Computed values

amorphous InGaZnO4 of low density (4.75 g/cm³), Zn atom (bonded to 4 O; to 5 O without the defect; 2.75 Å from the defect) at an O vacancy holding one H (charge +1; as H on metal; the missing O was bonded to 2 In, 1 Ga and 1 Zn; nearest metals Ga at 2.0 Å, In at 2.0 Å, In at 2.5 Å, Zn at 2.8 Å and Zn at 3.5 Å) | DFT-r2SCAN (remark: not checked against measurements; a learned potential made the glass; without the cell's charged background, about 0.2 eV higher per unit of positive charge; with the core hole its sign may differ) | initial-state Zn 1s binding-energy shift (relative to its element's mean in the defect-free film) 0.88 eV | initial-state Zn 1s binding-energy shift (relative to the same atom without the defect) 0.63 eV